PBEsol run on L11 PtCu [R-3m, no. 166], pressurized to 15 GPa finished: mean atomic volume = 12.7 A^3/atom
GFN1-xTB (tight binding) run on tetragonal Pb2TeSe [P4/mmm, no. 123] finished: mean atomic volume = 28.2 A^3/atom
PBEsol run on YSc3Ni4Bi4 [P-43m] finished: mean atomic volume = 20.1 A^3/atom
PET-OMat-S (machine-learned potential) run on rhombohedral ScInN2 [R3m, no. 160], uniaxially strained by +2.25% along [11-20] finished: mean atomic volume = 15.5 A^3/atom